Simulation summary

rev-vdW-DF2 gives Zn adatom on bare TiN(111), Ti-terminated (remark: the program warned about an electronic state) an adatom–Ti bond length (shortest) at the lowest-barrier diffusion transition state of 2.58 Å, a perpendicular height at the transition state for the most favourable hop, referenced to the clean surface's highest atom of 2.06 Å, a Bader charge in the transition state (TS) of the easiest hop of -0.38 e and a magnitude of the adatom's Hirshfeld spin moment at the transition state of the lowest-barrier hop of 0.01 μ_B.